Within WC, the (100) surface plane of SnGe4Si [I-4m2] (4.1 Å layer with hydrogen surface passivation) is found to have a calculated electronic band gap of 1.50 eV.
Within HSE06, the (11-20) surface plane of Ti4AuAsN2 [P-6m2] (thickness t = 6.1 Å) is found to have a calculated electronic band gap of 0.00 eV.
A slab cut parallel to the (010) plane of ordered GaP0.5Sb0.5 (~7 Å slab cut parallel to {11-20} of the hexagonal parent structure, with In occupying the outermost Ga sites) was studied in LDA, where its calculated electronic band gap equals 0.00 eV.
The (100) surface plane of Ca6ZnAl [I4/mmm] (thickness t = 10.5 Å) was studied in HSE06, where its calculated electronic band gap equals 0.00 eV.
A (110) film of FrTlCl3 (about 8 Å thick, with Br for the outermost Cl) was studied in HSE06, where its calculated electronic band gap equals 2.51 eV.
ScRh6Ga5 [Cmmm] was studied in HSE06, where its calculated electronic band gap equals 0.00 eV.
The (010) surface plane of In2Ga3AsSb4 [Imm2] (thickness t = 6.6 Å) was studied in r²SCAN+D4 (remark: doubtful: the gap is so narrow that the bands may be crossed or inverted), where its calculated electronic band gap equals 0.07 eV.
Within r²SCAN, the (100) surface plane of Ag2Ga2SSe3 [C2] (thickness t = 16.3 Å) is found to have a calculated electronic band gap of 1.52 eV.
The (110) surface plane of Hf2ZnIn [P4/mmm] (thickness t = 8.5 Å) was studied in HSE06, where its calculated electronic band gap equals 0.00 eV.
Within DD-RSH-CAM, Ca4H3F5 [Pm] is found to have a calculated electronic band gap of 7.72 eV.
Ag3SeF2 [Immm] was studied in HSE06, where its calculated electronic band gap equals 0.00 eV.
Within PBEsol+DMFT, the (110) surface of La2Fe2P2N [C2/m] (6.9 Å film) is found to have a calculated electronic band gap of 0.00 eV.